VCuZn in I4mm by DFT (r2SCAN) (remark: metallic, and in good metals electrons carry most of the heat) -> Pugh ratio (K/G) 1.96, longitudinal sound velocity 5.32 km/s, speed of sound (transverse waves) 2.93 km/s, mean sound velocity vm 3.27 km/s, θ_Debye 413 K, lower limit of lattice thermal conductivity 1.1 W/(m K)
IrZnB in #11 by DFT (r2SCAN) (remark: metallic, and in good metals electrons carry most of the heat) -> Pugh ratio (K/G) 2.15, longitudinal sound velocity 5.26 km/s, speed of sound (transverse waves) 2.82 km/s, mean sound velocity vm 3.15 km/s, θ_Debye 411 K, lower limit of lattice thermal conductivity 1.2 W/(m K)
Zr5NiSb3 in P63/mcm by DFT (r2SCAN) (remark: metallic, and in good metals electrons carry most of the heat) -> Pugh ratio (K/G) 1.82, longitudinal sound velocity 5.22 km/s, speed of sound (transverse waves) 2.94 km/s, mean sound velocity vm 3.27 km/s, θ_Debye 355 K, lower limit of lattice thermal conductivity 0.82 W/(m K)
ordered BiIn0.5Ga0.5O3 in #14 by DFT (r2SCAN) -> Pugh ratio (K/G) 2.58, longitudinal sound velocity 5.18 km/s, speed of sound (transverse waves) 2.62 km/s, mean sound velocity vm 2.93 km/s, θ_Debye 374 K, lower limit of lattice thermal conductivity 1.1 W/(m K)
Nb4AlB in #124 by DFT (r2SCAN) (remark: metallic, and in good metals electrons carry most of the heat) -> Pugh ratio (K/G) 1.74, longitudinal sound velocity 6.76 km/s, speed of sound (transverse waves) 3.86 km/s, mean sound velocity vm 4.29 km/s, θ_Debye 511 K, lower limit of lattice thermal conductivity 1.3 W/(m K)
C2H4LiNaO5 in #2 by r2SCAN+rVV10 -> Pugh ratio (K/G) 2.79, longitudinal sound velocity 4.66 km/s, speed of sound (transverse waves) 2.30 km/s, mean sound velocity vm 2.58 km/s, θ_Debye 356 K, lower limit of lattice thermal conductivity 1.1 W/(m K)
YScRhIr in #216 by DFT (r2SCAN) (remark: metallic, and in good metals electrons carry most of the heat) -> Pugh ratio (K/G) 3.15, longitudinal sound velocity 4.59 km/s, speed of sound (transverse waves) 2.17 km/s, mean sound velocity vm 2.44 km/s, θ_Debye 276 K, lower limit of lattice thermal conductivity 0.72 W/(m K)
TiNbSi in #189 by DFT (r2SCAN) (remark: metallic, and in good metals electrons carry most of the heat) -> Pugh ratio (K/G) 1.83, longitudinal sound velocity 7.22 km/s, speed of sound (transverse waves) 4.06 km/s, mean sound velocity vm 4.51 km/s, θ_Debye 535 K, lower limit of lattice thermal conductivity 1.4 W/(m K)
Mg5Au4Sn in #123 by DFT (r2SCAN) (remark: metallic, and in good metals electrons carry most of the heat) -> Pugh ratio (K/G) 3.67, longitudinal sound velocity 3.38 km/s, speed of sound (transverse waves) 1.51 km/s, mean sound velocity vm 1.70 km/s, θ_Debye 191 K, lower limit of lattice thermal conductivity 0.50 W/(m K)
Cu3TiTe3Se in #160 by r2SCAN+rVV10 (remark: metallic, and in good metals electrons carry most of the heat) -> Pugh ratio (K/G) 2.81, longitudinal sound velocity 2.93 km/s, speed of sound (transverse waves) 1.44 km/s, mean sound velocity vm 1.62 km/s, θ_Debye 166 K, lower limit of lattice thermal conductivity 0.39 W/(m K)
ZnNi2O4 in #88 by r2SCAN+U -> Pugh ratio (K/G) 2.75, longitudinal sound velocity 6.89 km/s, speed of sound (transverse waves) 3.41 km/s, mean sound velocity vm 3.83 km/s, θ_Debye 532 K, lower limit of lattice thermal conductivity 1.7 W/(m K)
Sr4Se3 in #166 by r2SCAN+rVV10 (remark: metallic, and in good metals electrons carry most of the heat) -> Pugh ratio (K/G) 1.82, longitudinal sound velocity 3.86 km/s, speed of sound (transverse waves) 2.17 km/s, mean sound velocity vm 2.42 km/s, θ_Debye 222 K, lower limit of lattice thermal conductivity 0.43 W/(m K)